First-principles data

| crystal | system | theory | remark | segregation energy ΔE_seg from a bulk Mo substitutional site (negative if bound) [eV] |
|---|---|---|---|---|
| Sb at the Σ5 (310)/[001] symmetric tilt GB in body-centred cubic Mo | replacing Mo at the most open boundary site, coverage of one solute atom per 0.78 nm² | r²SCAN | this method missed its lab check | -0.81 |